First-principles data

Calculations on the pre-reactive complex for gas-phase ligand exchange between ZrF4 and SiH3N(CH3)2 to give Zr(N(CH3)2)F3 and SiH3F (calculated as a singlet) with PW6B95-D3(BJ)//ωB97X-D3(BJ) (remark: not checked against measurements) yield an enthalpy at 298 K relative to the separated reactants of -82.0 kJ/mol.
With PW6B95-D3(BJ)//ωB97X-D3(BJ), we obtain for the reactant complex of the gas-phase abstraction CuCl + CH3 → Cu + CH3Cl (doublet state) (remark: not checked against measurements) an enthalpy at 298 K relative to the separated reactants of -118.8 kJ/mol.
Calculations on the reactant complex of the gas-phase reaction CH3CH2SH + Si(OH)3(Si(OH)3) → SiH(OH)3 + Si(OH)3(SCH2CH3) (singlet; second reactant: a molecular model of an oxygen vacancy, which is an Si-Si bond; surface modeled: silica) with ωB97M-V//ωB97X-D3(BJ) (remark: not checked against measurements) yield an enthalpy at 298 K relative to the separated reactants of -26.5 kJ/mol.
With PW6B95-D3(BJ)//ωB97X-D3(BJ), we obtain for the prereaction complex for the ligand exchange CuI(g) + SiH2Cl2(g) → CuCl(g) + SiH2ClI(g) (calculated as a singlet) (remark: not checked against measurements) an enthalpy at 298 K relative to the separated reactants of -73.1 kJ/mol.
Calculations on the product complex of the gas-phase protolysis CoCp(CO)2 + HCOOH → Co(HCOO)(CO)2 + CpH (calculated as a singlet) with r2SCAN-D4//ωB97X-D3(BJ) (remark: not checked against measurements) yield an enthalpy at 298 K relative to the separated reactants of 41.6 kJ/mol.
With r2SCAN-D4//ωB97X-D3(BJ) (ωB97X-V for some structures), we obtain for the reactant complex of the gas-phase oxidative addition Ru(cymene) + HI → RuH(cymene)I (triplet; cymene: p-cymene) (remark: not checked against measurements) an enthalpy at 298 K relative to the separated reactants of -93.2 kJ/mol.
Calculations on the reactant complex of the gas-phase abstraction Mo(PhEt)2 + H → Mo(cyclo[C(CHCH3)CHCHCHCHCH])(PhEt) + H2 (doublet; PhEt: ethylbenzene) with PW6B95-D3(BJ)//ωB97X-D3(BJ) (remark: not checked against measurements) yield an enthalpy at 298 K relative to the separated reactants of -2.1 kJ/mol.
Calculations on a reaction intermediate of IrCl(CO)3 + BH3 → IrH(CO)3 + BH2Cl (ligand exchange, gas phase) (singlet state, old and new bonds both present) with r2SCAN-D4//ωB97X-D3(BJ) (remark: not checked against measurements) yield an enthalpy at 298 K relative to the separated reactants of -95.5 kJ/mol.
Calculations on the reactant complex of the gas-phase reaction HF + Si(NH2)3 → H + SiF(NH2)3 (doublet; second reactant: a molecular model of a K centre, which is a threefold Si with an unpaired electron; surface modeled: silicon nitride) with r2SCAN-D4//ωB97X-D3(BJ) (remark: not checked against measurements) yield an enthalpy at 298 K relative to the separated reactants of -51.4 kJ/mol.
With PBE0-D3(BJ)//ωB97X-D3(BJ), we obtain for a reaction intermediate of Rh(CH2CHCH2)3 + AlH3 → RhH(CH2CHCH2)2 + AlH2(CH2CHCH2) (ligand exchange, gas phase) (singlet state, old and new bonds both present) (remark: not checked against measurements) an enthalpy at 298 K relative to the separated reactants of -111.6 kJ/mol.
With r2SCAN-D4//ωB97X-D3(BJ), we obtain for the reactant complex of the gas-phase oxidative addition Ir(Me-amd)(CO) + HCl → IrH(Me-amd)Cl(CO) (singlet; Me-amd: N,N'-dimethylacetamidinate) (remark: not checked against measurements) an enthalpy at 298 K relative to the separated reactants of -88.4 kJ/mol.
With PW6B95-D3(BJ)//ωB97X-D3(BJ), we obtain for an intermediate of the gas-phase ligand exchange Ir(acac)(CO)2 + BH3 → IrH(CO)2 + BH2OC(CH3)(CHC(CH3)(O)) (singlet, with both the old and the new bonds; acac: acetylacetonate) (remark: not checked against measurements) an enthalpy at 298 K relative to the separated reactants of -62.8 kJ/mol.
Calculations on the prereaction complex for the ligand exchange Co(CH2CHCH2)(CO)3(g) + BH3(g) → CoH(CO)3(g) + BH2CH2CHCH2(g) (calculated as a singlet) with PW6B95-D3(BJ)//ωB97X-D3(BJ) (remark: not checked against measurements) yield an enthalpy at 298 K relative to the separated reactants of -60.5 kJ/mol.
With PBE0-D3(BJ)//ωB97X-D3(BJ), we obtain for the reactant complex of the gas-phase reaction Hf(N(CH3)2)4 + Si(OH)(NH2)3 → Hf(OSi(NH2)3)(N(CH3)2)3 + HN(CH3)2 (singlet; second reactant: a molecular model of a silanol on nitride; surface modeled: silicon nitride) (remark: not checked against measurements) an enthalpy at 298 K relative to the separated reactants of -63.7 kJ/mol.
With ωB97M-V//ωB97X-D3(BJ), we obtain for the reactant complex of the gas-phase reaction Mo(N(CH3)2)4 + HOSiH2OSiH2OH → Mo(OSiH2OSiH2OH)(N(CH3)2)3 + HN(CH3)2 (singlet; second reactant: a molecular model of a pair of neighbouring silanols; surface modeled: silica) (remark: not checked against measurements) an enthalpy at 298 K relative to the separated reactants of -58.3 kJ/mol.
With PW6B95-D3(BJ)//ωB97X-D3(BJ), we obtain for the reactant complex of the gas-phase abstraction NbF5 + CH3 → NbF4 + CH3F (doublet) (remark: not checked against measurements) an enthalpy at 298 K relative to the separated reactants of -23.2 kJ/mol.
Calculations on the pre-reaction complex of the gas-phase reaction HfI4 + Si(NH2)(OSiH3)3 → Hf(NH2)I3 + SiI(OSiH3)3 (singlet; second reactant: a molecular model of an amino group on oxide; surface modeled: silicon oxynitride) with PBE0-D3(BJ)//ωB97X-D3(BJ) (remark: not checked against measurements) yield an enthalpy at 298 K relative to the separated reactants of -119.5 kJ/mol.
Calculations on the product complex of the gas-phase silylation Ni(CH2CHCH2)Cp + Si2H6 → Ni(SiH3)Cp + SiH3CH2CHCH2 (calculated as a singlet) with PBE0-D3(BJ)//ωB97X-D3(BJ) (remark: not checked against measurements) yield an enthalpy at 298 K relative to the separated reactants of -63.5 kJ/mol.
Calculations on the product complex of the gas-phase silylation RuCp2 + SiH4 → Ru(SiH3)Cp + CpH (calculated as a singlet) with PBE0-D3(BJ)//ωB97X-D3(BJ) (remark: not checked against measurements) yield an enthalpy at 298 K relative to the separated reactants of 32.9 kJ/mol.
Calculations on the product complex of the gas-phase ligand exchange Ti(N(CH3)2)3Cp + BH3 → TiH(N(CH3)2)2Cp + BH2N(CH3)2 (singlet) with ωB97M-V//ωB97X-D3(BJ) (remark: not checked against measurements) yield an enthalpy at 298 K relative to the separated reactants of -178.5 kJ/mol.
With PW6B95-D3(BJ)//ωB97X-D3(BJ), we obtain for the product adduct of WF5 and SiF(NH2)3 resulting from the gas-phase reaction between WF6 and Si(NH2)3 (doublet; second reactant: a molecular model of a K centre, which is a threefold Si with an unpaired electron; surface modeled: silicon nitride) (remark: not checked against measurements; strong spin-orbit coupling is left out) an enthalpy at 298 K relative to the separated reactants of -329.5 kJ/mol.
Calculations on the reactant complex of the gas-phase ligand exchange Si(CH3)3(N(CH3)2) + Zn(C2H5)2 → Si(CH2CH3)(CH3)2(N(CH3)2) + Zn(C2H5)(CH3) (calculated as a singlet) with PW6B95-D3(BJ)//ωB97X-D3(BJ) (remark: not checked against measurements) yield an enthalpy at 298 K relative to the separated reactants of -35.1 kJ/mol.
With ωB97M-V//ωB97X-D3(BJ), we obtain for the reactant complex of the gas-phase reaction HfCp2Cl2 + Si(OH)(CH3)(OSiH3)2 → Hf(OSi(CH3)(OSiH3)2)CpCl2 + CpH (singlet; second reactant: a molecular model of a silanol beside a methyl; surface modeled: a low-k organosilicate) (remark: not checked against measurements) an enthalpy at 298 K relative to the separated reactants of -40.7 kJ/mol.
With PBE0-D3(BJ)//ωB97X-D3(BJ), we obtain for the reactant complex (RC) of the protolysis Ga(C2H5)3(g) + HCOOH(g) → Ga(C2H5)2(HCOO)(g) + C2H6(g) (calculated as a singlet) (remark: not checked against measurements) an enthalpy at 298 K relative to the separated reactants of -49.4 kJ/mol.
Calculations on the product complex of the gas-phase silylation Mo((CH3)3CN)2(N(CH3)2)2 + SiH4 → Mo((CH3)3CN)2(N(CH3)2)(SiH3) + HN(CH3)2 (calculated as a singlet) with r2SCAN-D4//ωB97X-D3(BJ) (remark: not checked against measurements) yield an enthalpy at 298 K relative to the separated reactants of 2.5 kJ/mol.
With PW6B95-D3(BJ)//ωB97X-D3(BJ), we obtain for the prereaction complex for the ligand exchange IrF6(g) + Si2H6(g) → IrHF5(g) + SiH3SiH2F(g) (multiplicity = 4) (remark: not checked against measurements; strong spin-orbit coupling is left out) an enthalpy at 298 K relative to the separated reactants of -74.0 kJ/mol.
With r2SCAN-D4//ωB97X-D3(BJ), we obtain for the reactant complex of the gas-phase oxidative addition RhCp + HCl → RhHCpCl (triplet) (remark: not checked against measurements) an enthalpy at 298 K relative to the separated reactants of -64.1 kJ/mol.
With r2SCAN-D4//ωB97X-D3(BJ), we obtain for the exit-channel complex of the gas-phase MoO2Cl2 + Zn(C2H5)2 → MoO2(C2H5)Cl + Zn(C2H5)Cl ligand exchange (calculated as a singlet) (remark: not checked against measurements) an enthalpy at 298 K relative to the separated reactants of -98.2 kJ/mol.
Calculations on a reaction intermediate of TiBr4 + BH3 → TiHBr3 + BH2Br (ligand exchange, gas phase) (singlet state, old and new bonds both present) with PW6B95-D3(BJ)//ωB97X-D3(BJ) (remark: not checked against measurements) yield an enthalpy at 298 K relative to the separated reactants of -73.6 kJ/mol.
Calculations on the reactant complex of the gas-phase ligand exchange RhCl3 + BH3 → RhHCl2 + BH2Cl (singlet) with PW6B95-D3(BJ)//ωB97X-D3(BJ) (remark: not checked against measurements; a ground state's spin is unsure) yield an enthalpy at 298 K relative to the separated reactants of -86.2 kJ/mol.
With ωB97M-V//ωB97X-D3(BJ), we obtain for the reactant complex of the gas-phase reaction Si(CH3)3(N(CH3)2) + SiF(OH)(OSiH3)2 → Si(CH3)3(OSiF(OSiH3)2) + HN(CH3)2 (singlet; second reactant: a molecular model of a silanol beside a fluoride; surface modeled: silica) (remark: not checked against measurements) an enthalpy at 298 K relative to the separated reactants of -49.9 kJ/mol.
Calculations on the prereaction complex for the ligand exchange TaF5(g) + SiH2Cl2(g) → TaHF4(g) + SiHCl2F(g) (calculated as a singlet) with PBE0-D3(BJ)//ωB97X-D3(BJ) (remark: not checked against measurements) yield an enthalpy at 298 K relative to the separated reactants of -25.2 kJ/mol.